{"compound": "tetragonal cesium superoxide", "space_group": "I4/mmm, No. 139", "system": "(100) surface plane, 6.7 Å film", "method": "DFT-r2SCAN", "DOS within ~0.2 eV of EF [states/eV per atom]": 2.341}
{"compound": "WP2", "space_group": "C2/m", "method": "PBE+rVV10L", "DOS within ~0.2 eV of EF [states/eV per atom]": 0.271}
{"compound": "Ti5Nb", "space_group": "Cm, No. 8", "system": "(010) surface plane, 4.3 Å film", "method": "DFT-r2SCAN", "DOS within ~0.2 eV of EF [states/eV per atom]": 1.479}
{"compound": "dihafnium sulfide", "space_group": "P6_3/mmc, No. 194", "system": "(10-10) surface plane, 5.9 Å film", "method": "vdW-DF-cx", "DOS within ~0.2 eV of EF [states/eV per atom]": 1.192}
{"compound": "indium", "system": "(111) surface slab, about 8 Å thick", "method": "DFT-PBE", "remark": "doubtful", "DOS within ~0.2 eV of EF [states/eV per atom]": 0.448}
{"compound": "RuVO4", "space_group": "Cmmm", "system": "(100) surface, 13.0 Å film", "method": "DFT-PBEsol", "DOS within ~0.2 eV of EF [states/eV per atom]": 0.565}
{"compound": "ZrGa2-type TiAl2", "system": "(010) surface plane, 18.1 Å film", "method": "WC", "DOS within ~0.2 eV of EF [states/eV per atom]": 0.458}
{"compound": "Pt3Se4Te2", "space_group": "P3m1", "method": "vdW-DF-cx", "DOS within ~0.2 eV of EF [states/eV per atom]": 0.349}
{"compound": "CeAsS", "space_group": "P4/nmm", "system": "(100) surface, 3.9 Å film", "method": "DFT-PBEsol", "DOS within ~0.2 eV of EF [states/eV per atom]": 1.939, "spin polarization P close to the Fermi level [%]": 93.87, "largest on-site spin moment [μB]": 0.677}
{"compound": "CaSn", "space_group": "Cmcm, No. 63", "system": "(010) surface plane, 11.3 Å film", "method": "DFT (LDA)", "DOS within ~0.2 eV of EF [states/eV per atom]": 0.470}
{"compound": "body-centered cubic niobium", "system": "(111) surface plane, 7.6 Å film", "method": "rev-vdW-DF2", "DOS within ~0.2 eV of EF [states/eV per atom]": 1.105}
{"compound": "WP", "system": "(100) film, about 9 Å thick", "method": "DFT-r2SCAN", "DOS within ~0.2 eV of EF [states/eV per atom]": 0.524}
{"compound": "MoReS4", "space_group": "Pm", "system": "sheet, 2 layers", "method": "rev-vdW-DF2", "DOS within ~0.2 eV of EF [states/eV per atom]": 0.502}
{"compound": "Li2AuP", "space_group": "P6_3/mmc, No. 194", "system": "(0001) surface plane, 7.8 Å film", "method": "r²SCAN+SOC", "DOS within ~0.2 eV of EF [states/eV per atom]": 0.085}
{"compound": "Hf4ZrC5", "space_group": "C2/m", "system": "(110) surface, 9.3 Å film", "method": "DFT-PBE", "DOS within ~0.2 eV of EF [states/eV per atom]": 0.231}
{"compound": "hafnium monosilicide", "space_group": "P6_3/mmc, No. 194", "system": "(11-20) surface plane, 9.3 Å film", "method": "DFT-PBE", "DOS within ~0.2 eV of EF [states/eV per atom]": 0.502}
{"compound": "ordered TaAs0.5P0.5", "space_group": "Imm2, No. 44", "system": "(010) surface plane, 6.7 Å film", "method": "DFT-r2SCAN", "remark": "doubtful", "DOS within ~0.2 eV of EF [states/eV per atom]": 0.390}
{"compound": "B1 indium nitride", "system": "(001) surface plane, 9.3 Å film", "method": "LDA (VWN)", "DOS within ~0.2 eV of EF [states/eV per atom]": 0.182}
{"compound": "L12 AgPt3", "space_group": "Pm-3m", "method": "RPBE", "DOS within ~0.2 eV of EF [states/eV per atom]": 0.904, "average band velocity magnitude at EF [10⁵ m/s]": 4.315}
{"compound": "AlSb", "space_group": "Cmcm", "system": "(100) surface, 8.2 Å film", "method": "DFT-r2SCAN", "remark": "doubtful", "DOS within ~0.2 eV of EF [states/eV per atom]": 0.315}
{"compound": "manganese phosphide", "space_group": "Pnma, No. 62", "system": "(001) surface plane, 5.8 Å film", "method": "DFT (LDA)", "DOS within ~0.2 eV of EF [states/eV per atom]": 0.789, "spin polarization P close to the Fermi level [%]": -28.04, "largest on-site spin moment [μB]": 2.380}
{"compound": "Ag3Zn", "space_group": "Pm-3m", "system": "(111) surface, 4.6 Å film", "method": "DFT-PBE", "remark": "doubtful", "DOS within ~0.2 eV of EF [states/eV per atom]": 0.354}
{"compound": "face-centered cubic silver", "system": "(001) surface plane, 12.2 Å film", "method": "SCC-DFTB (tight binding)", "DOS within ~0.2 eV of EF [states/eV per atom]": 0.337}
{"compound": "HfTaSe4", "space_group": "P2/m, No. 10", "method": "PBE+D3(BJ)", "DOS within ~0.2 eV of EF [states/eV per atom]": 0.355}
{"compound": "D022 tantalum trialuminide", "system": "(100) surface plane, 11.5 Å film", "method": "DFT (LDA)", "DOS within ~0.2 eV of EF [states/eV per atom]": 0.403}
{"compound": "InTe", "space_group": "Fm-3m", "system": "(110) surface, 8.7 Å film", "method": "DFT-PBEsol", "remark": "doubtful", "DOS within ~0.2 eV of EF [states/eV per atom]": 0.459}
{"compound": "Pt2GeSi", "space_group": "P21/m", "system": "(010) surface, 7.3 Å film", "method": "DFT-PBEsol", "DOS within ~0.2 eV of EF [states/eV per atom]": 0.382}
{"compound": "CoPd", "space_group": "P-6m2, No. 187", "measured": "CoPd (phase not stated): ordered moment 1.97 μB (for Co, neutron diffraction)", "method": "DFT-PBEsol", "DOS within ~0.2 eV of EF [states/eV per atom]": 1.000, "average band velocity magnitude at EF [10⁵ m/s]": 3.430, "spin polarization P close to the Fermi level [%]": -73.10, "largest on-site spin moment [μB]": 1.959}
{"compound": "Hf2Zr2C3N", "space_group": "R-3m", "system": "(11-20) surface, 6.5 Å film", "method": "DFT-PBEsol", "DOS within ~0.2 eV of EF [states/eV per atom]": 0.340}
{"compound": "Cu2HfP2", "space_group": "P-3m1", "system": "(0001) surface, 18.2 Å film", "method": "DFT-r2SCAN", "DOS within ~0.2 eV of EF [states/eV per atom]": 0.125}
{"compound": "AlCu", "space_group": "P4/mmm, No. 123", "system": "(110) surface plane, 3.9 Å film", "method": "DFT-PBE", "DOS within ~0.2 eV of EF [states/eV per atom]": 0.372}
{"compound": "Pt2Mo-type MoNi2", "space_group": "Immm", "system": "(110) surface, 8.4 Å film", "method": "DFT-PBE", "DOS within ~0.2 eV of EF [states/eV per atom]": 0.774}